Calculated properties

formula & symmetry & case & method & remark & result \\
\hline
Ta4CO3 & Pm-3m & - & hybrid DFT (HSE06) & doubtful: it includes the strain energy of another functional's geometry & alloy formation enthalpy from the Fm$\bar{3}$m parent compounds TaC and TaO -55.22 meV per atom \\
monoclinic CoNiCu$_{10}$ & C2/m, no. 12 & - & DFT (PBEsol) & - & calculated E$_g$ 0.0 eV \\
tetragonal LiCuSc$_2$S$_4$ & I$\bar{4}$2m, no. 121 & constrained to the LiCuSc$_2$Se$_4$ lattice & hybrid DFT (HSE06) & - & mean nearest-neighbour distance 2.523 angstrom; mean distance d$_{avg}$ of the 4 nearest atoms from the S site 2.549 angstrom \\
matlockite-type BaFCl & P4/nmm, no. 129 & - & PET-MAD-S 1.6 (machine-learned potential) & - & lowest zone-centre optic mode frequency (negative when imaginary) 80.61 1/cm \\
monoclinic Au$_2$Al$_2$Se$_3$Te & C2, no. 5 & - & DFT (r2SCAN) & without LO-TO splitting & top zone-centre optical mode 365 1/cm \\
Pb2Bi2STe4 & R3m & - & PBE0 & - & calculated minimum direct band gap 1.065 eV \\
tetragonal CdSn$_4$O$_5$ & I$\bar{4}$m2, no. 119 & - & DFT (PBEsol) & - & ΔE$_f$ -0.9 eV per atom \\
orthorhombic W$_3$Fe & Cmmm, no. 65 & - & hybrid DFT (HSE06) & - & cell volume per atom 15 Å3/atom \\
tetragonal MgGa$_2$SnN$_4$ & I$\bar{4}$2m, no. 121 & - & hybrid DFT (HSE06) & - & calculated minimum direct band gap 2.406 eV \\
LaCu2In3 & P6/mmm & - & HSEsol & - & lowest zone-centre optic mode frequency (negative when imaginary) 39.99 1/cm \\
Cu2HgTiSe2Te2 & Fmm2 & - & PET-OMAD-S (machine-learned potential) & without LO-TO splitting & top zone-centre optical mode 312 1/cm \\
orthorhombic MnReAl$_{10}$ & Imm2, no. 44 & - & DFT (PBEsol) & - & cell volume per atom 14 Å3/atom \\
tetragonal TiTaO$_4$ & I4$_1$md, no. 109 & - & DFT (r2SCAN) & - & lowest zone-centre optic mode frequency (negative when imaginary) 103.7 1/cm \\
VWCN & P3m1 & +1.6% uniaxial strain along [11-20] & vdW-DF-cx & - & cell volume per atom 10 Å3/atom \\
monoclinic Pb$_6$S$_5$Te & C2/m, no. 12 & - & rev-vdW-DF2 & - & calculated E$_g$ 0.4 eV \\
cubic Pb$_2$AlTaO$_6$ & Fm$\bar{3}$m, no. 225 & - & MACE-MPA-0 (machine-learned potential) & - & Poisson's ratio (Voigt–Reuss–Hill average) 0.292; polycrystalline longitudinal sound velocity 5.363 km/s; polycrystalline shear wave velocity 2.908 km/s; Debye temperature from elastic wave velocities 415.7 K \\